Computed values

[WC] rhombohedral CoPt (No. 166), at 4 GPa: net spin moment = 1.05 μB/atom [experiment: CoPt (CuAu type, P4/mmm) at ambient pressure: saturation moment per atom 1 μB (0 K, ordered state)]
[optB86b-vdW] MgMnBi (F-43m): net spin moment = 1.24 μB/atom
[DFT-PBEsol] tetragonal RuCoSnAl (No. 99), +1% biaxial strain in the (001) plane: net spin moment = 0.08 μB/atom
[PBE+U] monoclinic Gd2Ag2Ge3 (No. 11): net spin moment = 0.00 μB/atom
[DFT-PBEsol] rhombohedral ScBi2FeO6 (No. 146), +6.75% shear strain between [11-20] and [0001] (remark: not the ground state): net spin moment = 0.50 μB/atom
[DFT-PBE] tetragonal Hf4CoP (No. 124): net spin moment = 0.00 μB/atom
[DFT-r2SCAN] hexagonal Sr3VRu2O9 (No. 194): net spin moment = 0.00 μB/atom
[PBE+D3(BJ)] NbMo2ReS8 (P-6m2), -1.5% biaxial strain in the (0001) plane, other dimensions held: net spin moment = 0.04 μB/atom
[DFT-PBEsol] tetragonal MoNi (No. 123): net spin moment = 0.02 μB/atom
[DFT-PBEsol] cubic MoOS (No. 216), +5.4% shear strain between [001] and [110]: net spin moment = 0.67 μB/atom
[DFT-r2SCAN] monoclinic YFeGe2O7 (No. 12): net spin moment = 0.00 μB/atom
[DFT-r2SCAN] D03-ordered Fe3Al, at 10 GPa: net spin moment = 1.75 μB/atom [experiment: Fe3Al (Fm-3m) at ambient pressure: saturation moment per atom 1.3 μB]
[PBEsol+U] rhombohedral MgNiTi2O6 (No. 146), +1% biaxial strain in the (0001) plane: net spin moment = 0.20 μB/atom
[DFT-PBEsol] rhombohedral LiMn4O8 (No. 166), +2% uniaxial strain along [0001]: net spin moment = 0.85 μB/atom
[DFT-PBE] trigonal Cr3Ta3C4 (No. 164), at 5 GPa: net spin moment = 0.23 μB/atom
[DFT-PBE] tetragonal La2ScFeO6 (No. 123), at 9 GPa: net spin moment = 0.22 μB/atom
[revPBE] hexagonal ReVS2Se2 (No. 187): net spin moment = 0.11 μB/atom
[DFT (LDA)] orthorhombic Mn2ZnS3 (No. 71), +3% uniaxial strain along [001] (remark: not the ground state): net spin moment = 1.41 μB/atom
[DFT-PBEsol] L10 GaMn (remark: not the ground state): net spin moment = 0.00 μB/atom
[PBE+U] hexagonal Ba3Mo2MnO9 (No. 194): net spin moment = 0.33 μB/atom
[DFT-PBEsol] rhombohedral Bi2FeAlO6 (No. 148), -1% biaxial strain in the (0001) plane: net spin moment = 0.50 μB/atom
[DFT-PBE] L12 Ni3Pt (No. 221), +2.25% biaxial strain in the (001) plane: net spin moment = 0.62 μB/atom [experiment: unstrained Ni3Pt (Cu3Au type, Pm-3m): saturation moment per atom 0.415 μB (0 K, ordered state)]
[DFT (LDA)] monoclinic Pt2MgCoO4 (No. 10): net spin moment = 0.00 μB/atom
[DFT-PBEsol] TiVO4 (P-421m), +1% biaxial strain in the (001) plane: net spin moment = 0.17 μB/atom